AgAlCr4Se8 [F-43m] by DFT-r2SCAN → vibrational Helmholtz free energy at 50 K 33 meV/atom, vibrational Helmholtz free energy at 100 K 30 meV/atom, vibrational Helmholtz free energy at 200 K 12 meV/atom, vibrational Helmholtz free energy at 298 K -16 meV/atom, vibrational Helmholtz free energy at 600 K -145 meV/atom, vibrational Helmholtz free energy at 1000 K -376 meV/atom
monoclinic Na3VF6 by r²SCAN+U and HSE06 → high-frequency dielectric constant 1.98, phonon contribution to the static permittivity 4.92, n 1.41, n_max − n_min 0.007, reflectivity below the band gap 0.029, electronic polarizability α_e 7.25 Å³ per formula unit